Simulation summary

Q: What does r²SCAN+rVV10 give for polar orthorhombic (Pca21) Hf0.5Zr0.5O2 ((001) film at -3% biaxial strain, one quasi-random Hf16Zr16O64 cell)?
A: The average Z*_Born(Hf) is 5.25 e, the average Z*_Born(Zr) is 5.35 e and the average Z*_Born(O) is -2.65 e.

Task: estimate the r²SCAN+rVV10 result for the tetragonal polymorph of HfO₂ (P42/nmc) (epitaxially strained to the (101) plane of the polar phase at +2% biaxial strain, in its own lowest-energy orientation) (remark: the tetragonal cell is distorted, and is tetragonal only on average).
Answer: average Z*_Born(Hf) 5.21 e and average Z*_Born(O) -2.61 e